| Compound | Space group | System | Functional | Result | expt. |
|---|---|---|---|---|---|
| PrCo2As2 | I4/mmm | - | DFT (r2SCAN) | density ρ 8.08 g cm⁻³; E_hull (compound itself excluded from the hull) 65 meV per atom; density of states at the Fermi energy 0.42 per eV per atom | - |
| triclinic Au2SbSe3 | P-1 | - | r2SCAN+rVV10 | density ρ 7.88 g cm⁻³; E_hull (compound itself excluded from the hull) 52 meV per atom; cohesive energy 3.20 eV/atom | - |
| rhombohedral Mg3SbP | R-3 | - | r2SCAN+rVV10 | density ρ 3.13 g cm⁻³; E_hull (compound itself excluded from the hull) 71 meV per atom; cohesive energy 2.94 eV/atom | - |
| monoclinic SrB2O3(OH)2 | P21/c | - | optB86b-vdW | density ρ 3.59 g cm⁻³; E_hull (compound itself excluded from the hull) 28 meV per atom | - |
| orthorhombic Mo13Si2 | Pnnm | spin polarisation off | DFT (r2SCAN) | density ρ 9.46 g cm⁻³; cohesive energy 5.54 eV/atom; density of states at the Fermi energy 0.75 per eV per atom | - |
| tetragonal SrCuC | I4/mmm | - | DFT (r2SCAN) | density ρ 4.53 g cm⁻³; E_hull (compound itself excluded from the hull) 210 meV per atom; cohesive energy 4.35 eV/atom; density of states at the Fermi energy 0.81 per eV per atom | - |
| CuC8 | Pmmm | - | r2SCAN+rVV10 | density ρ 3.25 g cm⁻³; cohesive energy 7.00 eV/atom; density of states at the Fermi energy 0.137 per eV per atom | - |
| orthorhombic Mo5Si2 | Pmm2 | - | DFT (r2SCAN) | density ρ 8.78 g cm⁻³; E_hull (compound itself excluded from the hull) 42 meV per atom; cohesive energy 5.66 eV/atom; density of states at the Fermi energy 0.47 per eV per atom | - |
| rhombohedral NiCr2GeO6 | R3 | - | r2SCAN+U | density ρ 5.73 g cm⁻³; E_hull (compound itself excluded from the hull) 32 meV per atom | - |
| Cu3AlO6 | Pmmn | - | DFT (r2SCAN) | density ρ 5.36 g cm⁻³; E_hull (compound itself excluded from the hull) 63 meV per atom; cohesive energy 4.47 eV/atom; density of states at the Fermi energy 0.17 per eV per atom | - |
| monoclinic TiWS4 | P21/m | - | r2SCAN+rVV10 | density ρ 5.31 g cm⁻³; E_hull (compound itself excluded from the hull) 115 meV per atom; cohesive energy 5.37 eV/atom; density of states at the Fermi energy 0.30 per eV per atom | - |
| monoclinic Ca3RuInP4 | C2/m | - | DFT (r2SCAN) | density ρ 3.83 g cm⁻³; E_hull (compound itself excluded from the hull) 56 meV per atom; cohesive energy 4.19 eV/atom; density of states at the Fermi energy 0.15 per eV per atom | - |
| monoclinic YAlB2O6 | C2/c | - | DFT (r2SCAN) | density ρ 4.50 g cm⁻³; E_hull (compound itself excluded from the hull) 49 meV per atom; cohesive energy 6.84 eV/atom | - |
| monoclinic Ba2Sm2MnFe2ScO11 | P21 | - | DFT (r2SCAN) | density ρ 6.47 g cm⁻³; E_hull (compound itself excluded from the hull) 46 meV per atom | - |
| WO2 | Pmna | - | r2SCAN+U | density ρ 9.70 g cm⁻³; E_hull (compound itself excluded from the hull) 165 meV per atom | WO2 (MoO2 type, monoclinic, P21/c): density = 10.82 g/cm³ (X-ray) |
| tetragonal CeYH4 | P4/mmm | - | DFT (r2SCAN) | density ρ 4.96 g cm⁻³; E_hull (compound itself excluded from the hull) 4 meV per atom; cohesive energy 3.64 eV/atom; density of states at the Fermi energy 0.40 per eV per atom | - |
| Na2Mn(SO4)2 | C2/c | - | r2SCAN+U | density ρ 3.07 g cm⁻³; E_hull (compound itself excluded from the hull) 1 meV per atom | - |
| monoclinic ZrRu2O7 | P2/c | - | r2SCAN+rVV10 | density ρ 6.31 g cm⁻³; E_hull (compound itself excluded from the hull) 25 meV per atom; cohesive energy 5.80 eV/atom | - |
| MgTe | Pm-3n | - | r2SCAN+rVV10 | density ρ 3.04 g cm⁻³; E_hull (compound itself excluded from the hull) 138 meV per atom; cohesive energy 3.05 eV/atom | MgTe (phase not stated): cohesive energy = 132 kcal/mol (four-coordinate structure); MgTe (wurtzite, P63mc): density = 3.85 g/cm³ |
| triclinic Au5Ge2As3 | P1 | - | r2SCAN+rVV10 | density ρ 11.06 g cm⁻³; E_hull (compound itself excluded from the hull) 130 meV per atom; cohesive energy 3.58 eV/atom; density of states at the Fermi energy 0.22 per eV per atom | - |
| triclinic IrTaO5 | P-1 | - | r2SCAN+rVV10 | density ρ 9.43 g cm⁻³; E_hull (compound itself excluded from the hull) 121 meV per atom; cohesive energy 6.18 eV/atom; density of states at the Fermi energy 0.17 per eV per atom | - |
| hexagonal Y2Fe3Ir | P63/mmc | - | DFT (r2SCAN) | density ρ 8.66 g cm⁻³; cohesive energy 5.18 eV/atom; density of states at the Fermi energy 0.551 per eV per atom | - |
| monoclinic AlHfVO6 | P21/c | - | DFT (r2SCAN) | density ρ 6.34 g cm⁻³; E_hull (compound itself excluded from the hull) 75 meV per atom; cohesive energy 6.62 eV/atom | - |
| trigonal LuVBi2 | P-3m1 | - | r2SCAN+rVV10 | density ρ 9.96 g cm⁻³; E_hull (compound itself excluded from the hull) 46 meV per atom; cohesive energy 4.09 eV/atom; density of states at the Fermi energy 0.41 per eV per atom | - |